DFT results

crystal & space group & functional & conduction-band effective mass [m₀] \\
\hline
MgHgTeSe & Pm & DFT-PBEsol & 0.06 \\